First-principles data

Task: estimate the hybrid DFT (HSE06) result for an Ir substitutional on In (Ir_In) in bixbyite In2O3 in Ia-3 (charge +3, spin 3/2, on the In site with 6 O at a mean 2.18 Å, about S6 symmetry, nucleus: In with 6 O at 2.16 to 2.24 Å, 5.08 Å from the atom with the most spin, mean of 6 alike) (remark: the isotropic part lacks core polarization).
Answer: principal ¹¹⁵In hyperfine value (smallest in size) -3.75 MHz, principal ¹¹⁵In hyperfine value (middle in size) -4.00 MHz and principal ¹¹⁵In hyperfine value (largest in size) -4.12 MHz

Task: estimate the hybrid DFT (HSE06) result for an In antisite on the P site (In_P) in ZB InP (charge +3, spin 1/2, about Cs symmetry, nucleus: In with 3 P at 2.49 to 2.56 Å and 1 In at 2.87 Å, 2.87 Å from the atom with the most spin, mean of 2 alike) (remark: this charge is never the stable one; the isotropic part lacks core polarization).
Answer: principal ¹¹⁵In hyperfine value (smallest in size) 97.8 MHz, principal ¹¹⁵In hyperfine value (middle in size) 101 MHz and principal ¹¹⁵In hyperfine value (largest in size) 306 MHz

Q: What does hybrid DFT (HSE06) give for an In substitutional on Sn (In_Sn) in rutile SnO2 in P42/mnm (charge +1, spin 1, about C2v symmetry, nucleus: In with 6 O at 2.06 to 2.31 Å, part of the defect, 2.3 Å from the atom with the most spin) (remark: the isotropic part lacks core polarization)?
A: The principal ¹¹⁵In hyperfine value (smallest in size) is -43.2 MHz, the principal ¹¹⁵In hyperfine value (middle in size) is -43.8 MHz and the principal ¹¹⁵In hyperfine value (largest in size) is -46.8 MHz.